DFT results

rev-vdW-DF2 run on H-transfer step from adsorbed BH2 to the Ru(10-15) surface, BH2* → BH* + H* (remark: this method missed its lab check) finished: activation barrier from the adsorbed reactant = 0.16 eV
r2SCAN run on gallium nitride (GaN), hydrogen–germanium complex (H_i–Ge_Ga), q = 0 finished: Bader charge of N (one atom 1.9 Å from the defect's centre) = -1.58 e, Bader charge of N (mean over 2 atoms 2.0 Å from the defect's centre) = -1.60 e, Bader charge of Ga (mean over 2 atoms 2.4 Å from the defect's centre) = 1.63 e, Bader charge of Ga (mean over 2 atoms 2.7 Å from the defect's centre) = 1.61 e, Bader charge of N (one atom 2.8 Å from the defect's centre) = -1.59 e, Bader charge of N (mean over 3 atoms 2.9 Å from the defect's centre) = -1.60 e
r2SCAN+SOC + Boltzmann transport with a constant relaxation time run on Ir2YSi2 in No. 129, structure optimized with r2SCAN (remark: the same calculation in r2SCAN missed its lab check on Hall coefficients for a constant mean free path; so anisotropic that a polycrystal's value can lie far from the mean) finished: ordinary weak-field Hall coefficient at 295 K (negative if electron-like) (field along a) = 1.30 ×10⁻¹⁰ m³/C, ordinary weak-field Hall coefficient at 295 K (negative if electron-like) (field along c) = -1.44 ×10⁻¹⁰ m³/C, ordinary weak-field Hall coefficient at 295 K (negative if electron-like) (averaged over directions) = 0.385 ×10⁻¹⁰ m³/C
RPBE run on the coincidence interface of Ru(0001) with N-terminated WC-type TaN(0001), matched at 16:13 surface cells, rotated by 13.9°, TaN strained by 2.2% and 2.2% (remark: not checked against measurements; an idealized interface; its electronic or magnetic state is unsure) finished: work of cleaving inside the Ru, leaving its interfacial layer attached = 5.04 J/m²
PBEsol + Landauer transport run on Σ59 (7-13)[11-2] symmetric tilt grain boundary in fluorite CoSi2 (remark: the same calculation in r2SCAN missed its lab check on pure metals' clean boundaries; a lower structure may exist) finished: specific resistance = 1.96 fΩ m², mean electron reflection probability = 61.3 %, Landauer conductance per area = 0.3130 ×10¹⁵ S/m²
r2SCAN+rVV10 run on wurtzite AlN(0001) film sandwiched between two Cu(001) electrodes under short-circuit boundary conditions, 8 cation layers, fcc copper pseudomorphic to the film, single ferroelectric domain, abrupt junctions (remark: not checked against measurements; the electrode is strained by up to 6.4%) finished: out-of-plane polarization in the film's middle as a share of the bulk's = 98 %
DD-PBE0 on HSE06 geometries run on low quartz (silica), lead at the silicon position (Pb_Si), charge +1, spin 1/2, about C1 symmetry, nucleus: O with 1 Si at 1.70 Å and 1 Pb at 2.21 Å, with the most spin (remark: HSE06, which gave the structure, may spread the hole too far) finished: isotropic ¹⁷O hyperfine coupling a = -61.7 MHz, axial ¹⁷O hyperfine coupling b (A∥ = a + 2b) = -135 MHz, quadrupole coupling eQVzz/h of ¹⁷O = -14.4 MHz, net spin on the atom (in its Voronoi cell) = 0.922 electrons
r2SCAN on HSE06 geometries run on silicon (Si), nickel–aluminum complex (Ni_i–Al_Si), charge 0, spin 1/2, about Cs symmetry, nucleus: Si with 1 Ni at 2.31 Å, 3 Si at 2.34 to 2.37 Å and 1 Al at 2.56 Å, 2.31 Å from the atom with the most spin, mean of 2 alike finished: net spin on the atom (in its Voronoi cell) = 0.085 electrons
HSE06 on r2SCAN geometries run on amorphous InGaZnO4, O atom (bonded to 1 Ga and 3 Zn; 3.32 Å from the defect) at an O vacancy holding one H (charge +1; as H on metal; the missing O was bonded to 3 In and 1 Zn; nearest metals In at 2.1 Å, In at 2.3 Å, In at 2.4 Å, Zn at 2.4 Å and Zn at 3.0 Å) (remark: such values missed their lab check; a learned potential made the glass) finished: quadrupole coupling C_Q of ¹⁷O = -2.40 MHz
r2SCAN on r2SCAN+rVV10 geometries run on amorphous Al2O3 with a surface OH density of 7.2 nm⁻², C atom (bonded to H, O and 2 C) of intact adsorbed AlMe2(OiPr), 0.90 nm⁻² coverage (remark: one small patch, and a learned potential made the glass; the surface is metastable, as it has a lower form; a bond of the surface opens) finished: Bader charge of C (ground state) = 0.50 e, Bader charge of C (with the core hole, counting its charge) = -0.58 e, adsorbate's gain of Bader electrons with the core hole (which overstates the charge transfer) = 0.10
r2SCAN+SOC + Boltzmann transport with a constant mean free path run on lead (Pb) in No. 225, structure optimized with r2SCAN (remark: not checked against measurements) finished: transverse orbital magnetoresistance Δρ/ρ (averaged over three axes, with field times mean free path at 100 T nm) = 0.25 %, transverse orbital magnetoresistance Δρ/ρ (averaged over three axes, with field times mean free path at 1000 T nm) = 15 %, longitudinal orbital magnetoresistance Δρ/ρ (averaged over three axes, with field times mean free path at 100 T nm) = 0.17 %, longitudinal orbital magnetoresistance Δρ/ρ (averaged over three axes, with field times mean free path at 1000 T nm) = 12 %
HSE06 run on N vacancy close to the GaN(1-100)/SiO2 interface, 1.8 Å deep in GaN, measured from interface 2, 4-fold coordinated by Ga (remark: one site in one model; one charge is only metastable; not converged with the cell's size; this method missed its lab check; includes rebonding) finished: vertical level above valence band of GaN (charge -3 to -2) = 4.16 eV, relaxation energy after the vertical transition (charge -3 to -2) = 0.34 eV, mass-weighted displacement ΔQ between the charge states (-2/-3) = 3.7 amu^½ Å
TASK run on Si DB (three Si back bonds) with the DB atom replaced by N near the Al2O3/Si(001) interface, interface 1 (Al2O3 on the upper Si(001) face), 0.9 Å into the Si (remark: one site in one model; shallow levels aren't counted) finished: stable charge across the gap of Si = 0.00 e
optB88-vdW//rev-vdW-DF2 run on SiBr2CH3 adsorbed on the (110) facet of Mo3Si with Si as the terminating layer (remark: the same calculation in rev-vdW-DF2 missed its lab check) finished: formation energy (against CH4(g), SiH4(g), HBr(g) and H2(g)) = -3.00 eV
r2SCAN run on O vacancy with added H near the interface of orthorhombic Hf0.5Zr0.5O2(100) on amorphous SiO2, 0.7 Å deep in the o-phase Hf0.5Zr0.5O2, relative to interface 1 (remark: one site in one model; the passivant doesn't stay bonded at the defect; includes a wider rearrangement of the stack; its depth differs with its charge; not checked against measurements) finished: passivation reaction energy (negative if exothermic) exchanging atoms with H2 molecules (Fermi level at mid-gap of orthorhombic Hf0.5Zr0.5O2) = -0.87 eV
ωB97M-V/SMD//B3LYP-D4 run on SiH(GeH3)2-GeH3 + H2O2 reaction in water (Si–Ge bond oxidation, cluster model of SiGe), oxidation in a single elementary step, 1 molar etchant, 3 more waters included explicitly (remark: this method missed its lab check) finished: electronic energy of the reactant complex relative to the separated reactants = -23.5 kJ/mol, electronic energy of the transition state relative to the separated reactants (Si-O forms, Ge-O forms, Si-Ge breaks, O-O breaks and 3 H transfers) = 96.2 kJ/mol, electronic energy of the product complex relative to the separated reactants = -446.2 kJ/mol